DFT results

Crystal, Space group, Theory, Result
Sr2La2MgTi3O12, P21/c, r2SCAN + spin-orbit coupling, spin splitting ΔE_VB 0.00 meV; valence-band spin-splitting strength α_v 0.00 eV Å; conduction-band spin splitting Δ_c 0.00 meV; coefficient α of the linear-in-k spin splitting in the conduction band 0.00 eV Å
KAu(NO3)4, P21/c, r2SCAN + spin-orbit coupling, spin splitting ΔE_VB 0.00 meV; valence-band spin-splitting strength α_v 0.00 eV Å; conduction-band spin splitting Δ_c 0.00 meV; coefficient α of the linear-in-k spin splitting in the conduction band 0.00 eV Å
NpRa4N5, I4, r2SCAN + spin-orbit coupling, spin splitting ΔE_VB 4 meV; valence-band spin-splitting strength α_v 0.07 eV Å; conduction-band spin splitting Δ_c 18 meV
SbSCl9, C2/m, r2SCAN + spin-orbit coupling, spin splitting ΔE_VB 0.00 meV; valence-band spin-splitting strength α_v 0.00 eV Å; conduction-band spin splitting Δ_c 0.00 meV; coefficient α of the linear-in-k spin splitting in the conduction band 0.00 eV Å
HSCl7, P-1, r2SCAN + spin-orbit coupling, spin splitting ΔE_VB 0.00 meV; valence-band spin-splitting strength α_v 0.00 eV Å; conduction-band spin splitting Δ_c 0.00 meV; coefficient α of the linear-in-k spin splitting in the conduction band 0.00 eV Å
AcKPo2, R-3m, r2SCAN + spin-orbit coupling, spin splitting ΔE_VB 0.00 meV; valence-band spin-splitting strength α_v 0.00 eV Å; conduction-band spin splitting Δ_c 0.00 meV; coefficient α of the linear-in-k spin splitting in the conduction band 0.00 eV Å
RbLiZrSe3, P21/m, r2SCAN + spin-orbit coupling, spin splitting ΔE_VB 0.00 meV; valence-band spin-splitting strength α_v 0.00 eV Å; conduction-band spin splitting Δ_c 0.00 meV; coefficient α of the linear-in-k spin splitting in the conduction band 0.00 eV Å
RbBiCr2O8, Pnna, r2SCAN + spin-orbit coupling, spin splitting ΔE_VB 0.00 meV; valence-band spin-splitting strength α_v 0.00 eV Å; conduction-band spin splitting Δ_c 0.00 meV; coefficient α of the linear-in-k spin splitting in the conduction band 0.00 eV Å
WNa2S4, I-42m, r2SCAN + spin-orbit coupling, spin splitting ΔE_VB 0.00 meV; conduction-band spin splitting Δ_c 0.00 meV
InKO, C2/m, r2SCAN + spin-orbit coupling, spin splitting ΔE_VB 0.00 meV; valence-band spin-splitting strength α_v 0.00 eV Å; conduction-band spin splitting Δ_c 0.00 meV; coefficient α of the linear-in-k spin splitting in the conduction band 0.00 eV Å
SnSeS, P63mc, r2SCAN + spin-orbit coupling, spin splitting ΔE_VB 0.00 meV; conduction-band spin splitting Δ_c 0.00 meV; coefficient α of the linear-in-k spin splitting in the conduction band 0.06 eV Å
C21H24O11, P1, r2SCAN + spin-orbit coupling, spin splitting ΔE_VB 3 meV; conduction-band spin splitting Δ_c 0.00 meV
KAsOF4, P21/c, r2SCAN + spin-orbit coupling, spin splitting ΔE_VB 0.00 meV; valence-band spin-splitting strength α_v 0.00 eV Å; conduction-band spin splitting Δ_c 0.00 meV; coefficient α of the linear-in-k spin splitting in the conduction band 0.00 eV Å
Na2RbBN2, I4/mmm, r2SCAN + spin-orbit coupling, spin splitting ΔE_VB 0.00 meV; valence-band spin-splitting strength α_v 0.00 eV Å; conduction-band spin splitting Δ_c 0.00 meV; coefficient α of the linear-in-k spin splitting in the conduction band 0.00 eV Å
Cs2PoI4, I4/mmm, r2SCAN + spin-orbit coupling, spin splitting ΔE_VB 0.00 meV; valence-band spin-splitting strength α_v 0.00 eV Å; conduction-band spin splitting Δ_c 0.00 meV; coefficient α of the linear-in-k spin splitting in the conduction band 0.00 eV Å
HgHfCl6, R-3, r2SCAN + spin-orbit coupling, spin splitting ΔE_VB 0.00 meV; valence-band spin-splitting strength α_v 0.00 eV Å; conduction-band spin splitting Δ_c 0.00 meV; coefficient α of the linear-in-k spin splitting in the conduction band 0.00 eV Å
β-As2Te3, R-3m, r2SCAN + spin-orbit coupling, spin splitting ΔE_VB 0.00 meV; valence-band spin-splitting strength α_v 0.00 eV Å; conduction-band spin splitting Δ_c 0.00 meV; coefficient α of the linear-in-k spin splitting in the conduction band 0.00 eV Å
C6H14ClNO, P21, r2SCAN + spin-orbit coupling, spin splitting ΔE_VB 0.00 meV; conduction-band spin splitting Δ_c 0.00 meV
In2Tl3Br5, C2/m, r2SCAN + spin-orbit coupling, spin splitting ΔE_VB 0.00 meV; valence-band spin-splitting strength α_v 0.00 eV Å; conduction-band spin splitting Δ_c 0.00 meV; coefficient α of the linear-in-k spin splitting in the conduction band 0.00 eV Å
In2GeF6, P-3m1, r2SCAN + spin-orbit coupling, spin splitting ΔE_VB 0.00 meV; valence-band spin-splitting strength α_v 0.00 eV Å; conduction-band spin splitting Δ_c 0.00 meV; coefficient α of the linear-in-k spin splitting in the conduction band 0.00 eV Å
Y5O10Se2Br3, C2/m, r2SCAN + spin-orbit coupling, spin splitting ΔE_VB 0.00 meV; valence-band spin-splitting strength α_v 0.00 eV Å; conduction-band spin splitting Δ_c 0.00 meV; coefficient α of the linear-in-k spin splitting in the conduction band 0.00 eV Å
TaSb3O8, P1, r2SCAN + spin-orbit coupling, spin splitting ΔE_VB 3 meV; conduction-band spin splitting Δ_c 0.00 meV; coefficient α of the linear-in-k spin splitting in the conduction band 0.10 eV Å
TlNbK6As4, Pnma, r2SCAN + spin-orbit coupling, spin splitting ΔE_VB 0.00 meV; valence-band spin-splitting strength α_v 0.00 eV Å; conduction-band spin splitting Δ_c 0.00 meV; coefficient α of the linear-in-k spin splitting in the conduction band 0.00 eV Å
Ti2Bi2O7, Ima2, r2SCAN + spin-orbit coupling, spin splitting ΔE_VB 6 meV; valence-band spin-splitting strength α_v 0.05 eV Å; conduction-band spin splitting Δ_c 10 meV; coefficient α of the linear-in-k spin splitting in the conduction band 0.19 eV Å
Cs4H2ClF, Imma, r2SCAN + spin-orbit coupling, spin splitting ΔE_VB 0.00 meV; valence-band spin-splitting strength α_v 0.00 eV Å; conduction-band spin splitting Δ_c 0.00 meV; coefficient α of the linear-in-k spin splitting in the conduction band 0.00 eV Å
ScCuBaS3, Cmcm, r2SCAN + spin-orbit coupling, spin splitting ΔE_VB 0.00 meV; valence-band spin-splitting strength α_v 0.00 eV Å; conduction-band spin splitting Δ_c 0.00 meV; coefficient α of the linear-in-k spin splitting in the conduction band 0.00 eV Å
RbNb3O12Te2, Pbcm, r2SCAN + spin-orbit coupling, spin splitting ΔE_VB 0.00 meV; valence-band spin-splitting strength α_v 0.00 eV Å; conduction-band spin splitting Δ_c 0.00 meV; coefficient α of the linear-in-k spin splitting in the conduction band 0.00 eV Å
PuSrRb2O6, Fm-3m, r2SCAN + spin-orbit coupling, spin splitting ΔE_VB 0.00 meV; valence-band spin-splitting strength α_v 0.00 eV Å; conduction-band spin splitting Δ_c 0.00 meV; coefficient α of the linear-in-k spin splitting in the conduction band 0.00 eV Å
Mg2BaS3, Immm, r2SCAN + spin-orbit coupling, spin splitting ΔE_VB 0.00 meV; valence-band spin-splitting strength α_v 0.00 eV Å; conduction-band spin splitting Δ_c 0.00 meV; coefficient α of the linear-in-k spin splitting in the conduction band 0.00 eV Å
Ba2PtO3, Immm, r2SCAN + spin-orbit coupling, spin splitting ΔE_VB 0.00 meV; valence-band spin-splitting strength α_v 0.00 eV Å; conduction-band spin splitting Δ_c 0.00 meV; coefficient α of the linear-in-k spin splitting in the conduction band 0.00 eV Å
Ag2SeCl, P21/c, r2SCAN + spin-orbit coupling, spin splitting ΔE_VB 0.00 meV; valence-band spin-splitting strength α_v 0.00 eV Å; conduction-band spin splitting Δ_c 0.00 meV; coefficient α of the linear-in-k spin splitting in the conduction band 0.00 eV Å
C4H8N2O3, P21, r2SCAN + spin-orbit coupling, spin splitting ΔE_VB 0.00 meV; conduction-band spin splitting Δ_c 0.00 meV